- HfAl2Ge (space group I4/mmm): r2SCAN lightness (L*) 81, redness (a*) -1, color parameter b* -2, chroma in the CIE L*a*b* colour space 2
- NiCu2Zn2 (space group Cmmm, No. 65): r2SCAN hyperbolic bandwidth 0.00 eV, average interband dielectric loss factor ε″ over the 800–2500 nm band 27
- Sr2Ga5Ge (space group Cmcm): r2SCAN mean Bader charge on strontium atoms 1.36 e, mean Bader charge on gallium atoms -0.33 e, mean Bader charge on germanium atoms -1.07 e
- La5As2O10Cl (space group C2/m, No. 12): r2SCAN shifted to the HSE06 gap n(0) 1.99, ion-clamped dielectric constant 3.95, refractive index at 589 nm 2.03, static electronic birefringence 0.065, Δn(589 nm) 0.070, Abbe coefficient 34